Calculated properties

elementary step NH$_{3}$* + F* ⟶ NH$_{2}$* + HF* on F-precovered Ir(211) at 12.8 F per nm², 1.09 nm² cell by harmonic transition-state theory on rev-vdW-DF2 (remark: this method missed its lab check on clean surfaces' barriers; the layer rearranges into a higher form than its reference, and a lower one may exist) → log10 of the forward rate coefficient in s⁻¹ per surface site at 200 °C, for unit coverages of the reactants 0.6, log10 of the forward rate coefficient in s⁻¹ per surface site at 300 °C, for unit coverages of the reactants 2.9, log10 of the forward rate coefficient in s⁻¹ per surface site at 400 °C, for unit coverages of the reactants 4.6
wurtzite GaN, complex formed by Li at the Ga position and B at the Ga position, charge -1, spin 1/2, about C1 symmetry, nucleus: Ga with 4 N at 1.93 to 2.01 Å, 2.01 Å from the atom with the most spin by r²SCAN on HSE06 geometries → ⁶⁹Ga quadrupole coupling constant 18.1 MHz, integrated spin magnetization in the atom's Voronoi volume -0.008 electrons
SiH$_{2}$Cl$_{2}$ adsorbed on the Si-terminated Mo$_{3}$Si(110) surface pre-covered by 17.7 Mo nm⁻², 1.35 nm² cell by r²SCAN+rVV10//rev-vdW-DF2 (remark: the same calculation in rev-vdW-DF2 missed its lab check on clean surfaces; an adsorbed state may be short-lived; it may split as it lands) → chemisorption or physisorption energy (negative if bound) -1.40 eV
reaction Al(iPr-amd)(CH3)* → Al(CH3)* + iPr-amd* on Al/Cu-terminated η2-CuAl(001) (axes b < c < a), iPr-amd: N,N'-diisopropylacetamidinate by rev-vdW-DF2 (remark: this method missed its lab check; the barrier may be far too high, as the path may not begin at the reactant's lowest pose) → energy barrier for the surface reaction from the adsorbed initial state 1.37 eV
Pd in place of one Ru atom 2.3 Å below the Ru(10-11) surface by r²SCAN+rVV10 on rescaled rev-vdW-DF2 geometries (remark: the same calculation in rev-vdW-DF2 missed its lab check on pure metals) → formation energy of substitutional Pd on the Ru site (referenced to the elemental solids) 0.89 eV, energy change on moving the impurity to this site from an equivalent site 4.4 Å below the surface 0.34 eV
OSG (SiCOH) with a Si-CH$_{2}$-Si to Si-O-Si ratio of 1:3 (Si$_{32}$C$_{16}$O$_{48}$H$_{32}$ cell), reaction Si-O + H2S → Si-SH + H-O of one molecule with one Si-O bond, at one 1.64 Å bond picked for a low transition state, with the attacked Si bonded to 3 O and 1 C, and the leaving O to 2 Si at an angle of 135° to the bond by r²SCAN on r²SCAN+rVV10 geometries (remark: the same calculation in r2SCAN+rVV10 missed its lab check on reaction energies; the glass is a bond-switching model) → ΔE$_{rxn}$ (vs. free molecule + empty glass, negative = favourable) 0.96 eV
gas-phase reaction Ru(EtCp)(dmpd) + Si(NH2)4 → Ru(EtCp)(NH2) + Si(NH2)3(CH(C(CH2)(CH3))2), second reactant: a molecular model of an amino group; surface modeled: silicon nitride; dmpd: 2,4-dimethylpentadienyl by PBE0-D3(BJ)//ωB97X-D3(BJ) (remark: not checked against measurements; another of the model's groups binds in the highest saddle, which may lie too low) → relative enthalpy ΔH of the singlet TS in step 2 of 2 at 298 K (separated reactants as zero) 208.1 kJ/mol
CH$_{2}$OH adsorbed on a (111) rhodium surface already carrying 1.3 acetylacetonate groups per square nanometer, 1.57 nm² cell, acac: acetylacetonate by rev-vdW-DF2 (remark: this method missed its lab check on clean surfaces; the clean surface's cell may differ in width) → adsorption energy difference from the bare surface (positive if weaker) -0.02 eV
a free-standing (101) film of 6 cation layers cut from tetragonal (P42/nmc) HfO2, indexed on a 3.6 × 3.6 × 5.2 Å cell, with 2 H2O taken up on each face, doped with 1 La for Hf and 1 interstitial H per 45 Å² cell, dopants in the outermost cation layer at the face with the lower vacuum level before doping by one-shot HSE06 on r²SCAN+rVV10 orbitals and geometries (remark: not checked against measurements; includes the doped film's leaving its phase) → energy of solution of hexagonal La$_{2}$O$_{3}$ with uptake of H$_{2}$O and formation of monoclinic HfO$_{2}$ -1.851 eV per La
tungsten-doped rutile GeO$_{2}$ (P42/mnm), 6.25% Ge-site substitution, 2.2×10²¹ cm⁻³, periodic array of neutral dopants, at the undoped r2SCAN lattice, site symmetry mmm, no spin-orbit coupling by HSE06 on r²SCAN geometries (remark: not checked against measurements; another form is close in energy, and other methods may prefer it) → magnetic moment per dopant atom 2 Bohr magnetons, μ(W) 1.55 Bohr magnetons, spin magnetic moment on the atoms coordinating W 0.04 Bohr magnetons
gaseous TeCl(NHtBu), name: (tert-butylamido)chlorotellurium by ωB97X-D3(BJ) → Hirshfeld charge of the tellurium atom 0.24 e, Hirshfeld charge of the chlorine atom -0.20 e, Hirshfeld partial charge on the NHC(CH3)3 group -0.04 e
TaN thermal ALD with an AB sequence of TaCl$_{5}$ and N$_{2}$H$_{4}$ on N-terminated ε-TaN(10$\bar{1}$1), doses: 10 Pa for 2 s then 100 Pa for 10 s, with 5 s purges by a mean-field microkinetic model on r²SCAN+rVV10//rev-vdW-DF2 (worse than guessing on published processes) (remark: this model missed its lab check; the model lacks some of a nitride's states, so a lack of growth may be false; no growth of TaN; that may be false, as this functional puts deposition too far uphill) → net GPC (N, 100 °C) 0.00 atoms/nm², net GPC (Ta, 100 °C) 0.00 atoms/nm², net GPC (N, 200 °C) 0.010 atoms/nm², net GPC (Ta, 200 °C) 0.00 atoms/nm², net GPC (N, 300 °C) 0.061 atoms/nm², net GPC (Ta, 300 °C) 0.040 atoms/nm²
amorphous Ga-Zn oxide (Ga:Zn = 1:2), Ga atom (bonded to 4 O at 1.83 to 1.93 Å), defect-free, quenched sample 7 by r²SCAN with semicore states (remark: such values missed their lab check; a learned potential made the glass) → gallium-71 quadrupolar coupling C_Q 13.0 MHz
La_Ti substitution in the TiN(001)/amorphous HfO$_{2}$/TiN(001) sandwich containing 5.2 extra O per nm², 1.2 Å from the electrode's outer plane at interface 1, at a site bonded to 5 N + 1 O, 8.6×10¹³ per cm² by PBEsol (remark: one site in one model; includes a wider rearrangement of the stack; not checked against measurements) → ΔE$_{form}$ (Fermi level of the electrode, dhcp La and hcp Ti reference phases) -0.20 eV
clean MgO(100) surface, ligand transfer O* + SiF4 → O-SiF3* + F*, which hands F to a top Mg atom (originally bonded to 5 O), 1.41 nm² cell by ωB97M-V//r²SCAN+rVV10 (remark: not checked against measurements) → E$_{ads}$ of the reactant prior to reaction (more negative = stronger binding) -1.88 eV
quartz-type GeO$_{2}$, Ti at the Ge position, charge +1, spin 1/2, about C1 symmetry, nucleus: O with 1 Ge at 1.85 Å and 1 Ti at 1.99 Å, with the most spin by HSE06 (remark: a lower, rearranged state exists) → ¹⁷O HFC principal value A$_{ii}$ (lowest in magnitude) 80.1 MHz, oxygen-17 hyperfine interaction tensor eigenvalue with the middle absolute value 81.7 MHz, largest-magnitude principal value of the ¹⁷O hyperfine tensor -308 MHz, core-polarisation term of the isotropic ¹⁷O HFCC 111 MHz
amorphous In-Ga-Zn oxide (In:Ga:Zn = 2:3:1), O atom (bonded to 2 In and 2 Zn; 3.98 Å from the defect) at an O vacancy holding one H (charge -1; as H on metal; the missing O was bonded to 1 In, 2 Ga and 1 Zn; nearest metals In at 1.6 Å, Ga at 2.0 Å, Ga at 2.1 Å, Zn at 2.7 Å and Ga at 3.5 Å) by LAK on r²SCAN geometries (remark: such values missed their lab check; a learned potential made the glass; it may ionize in a larger cell; metals trap two of the electrons, and in HSE06 such forms are almost never as stable as charge +1) → NQCC C_Q for ¹⁷O 1.14 MHz
InAlP$_{2}$:Be (P-4m2, [Be] = 6.8×10²⁰ cm⁻³, 6.25% of In sites), ordered alloy, periodic array of neutral dopants, at the undoped r2SCAN lattice by r2SCAN (remark: the same calculation in HSE06 missed its lab check) → Δm*$_{opt}$/m*$_{opt}$ due to SOC (undoped host, rigid bands, same p) 3 %
substrate-free ZrO$_{2}$ film 6 cation layers thick, cut parallel to the (101) plane of the tetragonal P42/nmc crystal, indexed on a 3.6 × 3.6 × 5.2 Å cell, with 2 H2O taken up on each face, doped with 2 N for O and 1 O vacancy per 45 Å² cell, dopants in the middle layers by r²SCAN+rVV10 (remark: not checked against measurements; sensitive to the arrangement of H; the k-mesh can miss a band edge) → E$_{vac}$ − E$_{VBM}$ at the surface with the higher E$_{vac}$ 6.42 eV, ionisation potential referenced to the lower of the two faces' vacuum levels 6.25 eV, electron affinity referenced to the higher of the slab's two vacuum levels 2.33 eV, electron affinity of the surface with the lower vacuum level 2.16 eV, calculated band gap (counting any surface states) 4.09 eV
wurtzite AlN [P63mc], Pd on Al's site, charge +2, spin 1/2, about Cs symmetry, nucleus: Al with 4 N at 1.86 to 1.95 Å, 3.21 Å from the atom with the most spin, mean of 2 alike by DD-PBE0 on HSE06 geometries (remark: the isotropic part lacks core polarization) → ²⁷Al isotropic hyperfine coupling constant 7.56 MHz, ²⁷Al anisotropic hyperfine constant b (A∥ = a + 2b) 1.07 MHz
am-HfO$_{2}$ with 6.7 F per nm² of surface, ligand transfer F* + BBr3 → Br* + BFBr2, which hands Br to a top Hf atom (originally bonded to 5 F and 1 O), 1.19 nm² cell by ωB97M-V//r²SCAN+rVV10 (remark: not checked against measurements; one patch of a glass that a learned potential made; the surface is metastable, as it has a lower form) → energy of the most strongly bound state found relative to the separated reactants -1.92 eV, reaction energy from the most stable bound state found to the separated products 1.44 eV
the gas-phase protolysis RuCl2(CO)3 + CH3OH → Ru(CH3O)Cl(CO)3 + HCl by r²SCAN-D4//ωB97X-D3(BJ) (ωB97X-V for some structures) (remark: the same calculation in ωB97M-V missed its lab check on activation energies; the saddle lies below the separated products) → Δ‡H at 298 K (singlet PES, referenced to separated reactants) 14.0 kJ/mol
one H sitting in an O vacancy of amorphous Sn-Zn oxide having Sn:Zn = 1:1, mean over sites, Fermi level at the conduction band minimum, against ½O2 and ½H2 by DD-PBE0 (remark: a learned potential made the glass; not checked against measurements; some of its traps are shallow in r2SCAN, and may ionise in a larger cell) → E$_{form}$, charge state -1 3.72 eV
Si(100)-(2×1) surface made up of H–Si–Si–NH$_{2}$ dimers with all NH$_{2}$ groups on one side of the row, band of the N-C stretch of CH3 bonded to N (mixed with the C-C stretch of CH3 bonded to C; N-C stretch of CH2 bonded to C and N; 2 modes per cell) at the reacting site after the step N-H* + Hf(NEtMe)4 → N-Hf(NEtMe)3* + HNEtMe, 1.2 nm² cell by r²SCAN+rVV10 (remark: not checked against measurements; the product may have lower forms) → integrated IR absorption intensity per cell, polarised along the surface normal 12 km/mol
hafnon (HfSiO$_{4}$), Ti at the Hf position, charge -1, spin 1/2, about D2d symmetry, nucleus: O with 1 Si at 1.61 Å, 1 Hf at 2.08 Å and 1 Ti at 2.27 Å, 2.27 Å from the atom with the most spin, mean of 4 alike by HSE06 → isotropic hyperfine interaction with the oxygen-17 nucleus 1.89 MHz, ¹⁷O anisotropic HFCC A$_{aniso}$ (A∥ = A$_{iso}$ + 2A_aniso) -0.40 MHz, oxygen-17 quadrupole coupling constant (QCC) -2.93 MHz, η 0.75, integrated spin magnetization in the atom's Voronoi volume -0.001 electrons, p-orbital spin population in the atom's PAW sphere -0.004 electrons
the reaction Al(C2H5)2(EtCp)* → Al(C2H5)2* + (EtCp)* on Al/Ru-terminated RuAl(110) by harmonic transition-state theory on optB88-vdW//rev-vdW-DF2 (remark: the same calculation in rev-vdW-DF2 missed its lab check on barriers) → log10 of the site-normalized backward rate constant in s⁻¹ at unit coverages, 300 °C 8.7, log10 of the reaction probability per incident gas molecule at 300 °C 0.0
hydroxylated α-Al$_{2}$O$_{3}$(0001) with 15.3 bridging OH per nm², reaction O-H* + (O)2Ta(NMe2)3* → (O)3Ta(NMe2)2* + HNMe2 (later ligand exchange; following O-H* + Ta(NMe2)5 → O-Ta(NMe2)4* + HNMe2 and then O-H* + O-Ta(NMe2)4* → (O)2Ta(NMe2)3* + HNMe2; the grafted Ta is bonded to two O and one OH of the surface), 1.37 nm² cell by transition-state theory on r²SCAN+rVV10 (remark: this method missed its lab check on barriers; the products lie above the transition state) → log10 of the barrier-crossing rate constant (k in s⁻¹) at 100 °C 8.0, log10 of the barrier-crossing rate constant (k in s⁻¹) at 200 °C 9.0, log10 of the barrier-crossing rate constant (k in s⁻¹) at 300 °C 9.6, log10 of the barrier-crossing rate constant (k in s⁻¹) at 400 °C 10.0
reaction of the OH⁻ anion with WO$_{2}$(OH)–OWO$_{2}$OH (model compound for WO$_{3}$) that cleaves the W–O linkage in water, 2 further explicit waters, etchant at 1 mol/L, hydrolysis by ωB97M-V/SMD//B3LYP-D4 (remark: this method missed its lab check; the change with temperature is unreliable; rough, as its top isn't a saddle; the metal has fewer neighbors than in many solids, so may react far more easily than its film; the metal may hold too few waters; ωB97M-V's barriers on metals are below measured ones; forms with a further bridge, which can be much lower, were left out) → maximum Gibbs energy rise from the reactants or any minimum to a later transition state at 80 °C 25.5 kJ/mol, per-bond log10 TST rate (rate in s⁻¹) for 1 M etchant at T = 80 °C 9.1
SiH$_{3}$N(CH$_{3}$)$_{2}$(ads) on Si-terminated t-WSi$_{2}$(112) (O precoverage = 12.9 nm⁻²), 1.24 nm² cell by optB88-vdW//rev-vdW-DF2 (remark: the same calculation in rev-vdW-DF2 missed its lab check on clean surfaces; the surface itself rearranges; may include a further rebuilding of the surface) → chemisorption or physisorption energy (negative if bound) -1.63 eV, adsorption energy difference from the bare surface (positive if weaker) -0.30 eV
indium gallium oxide (amorphous, 1 In per 2 Ga), O atom (of a hydroxyl; neighbours Ga at 1.87 Å (which has 4 O), Ga at 2.00 Å (5 O); H at 0.982 Å; 0.98 Å from the defect) at interstitial H (charge -1; as a hydroxyl; nearest metals Ga at 2.3 Å, Ga at 2.4 Å, Ga at 2.6 Å, Ga at 3.0 Å and In at 3.3 Å) by r2SCAN (remark: such values missed their lab check; a learned potential made the glass; metals trap two of the electrons, and in HSE06 such forms are almost never as stable as charge +1) → NQCC C_Q for ¹⁷O 6.59 MHz, quadrupole asymmetry parameter η 0.67
tetragonal SrTiO$_{3}$, Rh at the Ti position, charge 0, spin 1/2, about C1 symmetry, nucleus: O with 1 Rh at 1.93 Å, 1 Ti at 2.02 Å and 3 Sr at 2.65 to 2.75 Å, 1.93 Å from the atom with the most spin by PBEsol on HSE06 geometries (remark: some of the distortion may be the host's own) → isotropic hyperfine interaction with the oxygen-17 nucleus -3.63 MHz, ¹⁷O anisotropic HFCC A$_{aniso}$ (A∥ = A$_{iso}$ + 2A_aniso) -17.8 MHz, oxygen-17 quadrupole coupling constant (QCC) -4.89 MHz, integrated spin magnetization in the atom's Voronoi volume 0.119 electrons
indium zinc oxide (amorphous, 1 In per 2 Zn), O atom (neighbours Zn at 1.97 Å (which has 4 O), Zn at 1.98 Å (4 O), Zn at 2.02 Å (4 O), In at 2.16 Å (6 O)), defect-free, quenched sample 3 by r2SCAN (remark: not checked against measurements; a learned potential made the glass) → initial-state contribution to the O 1s binding energy shift from the average over O atoms in the defect-free film -0.12 eV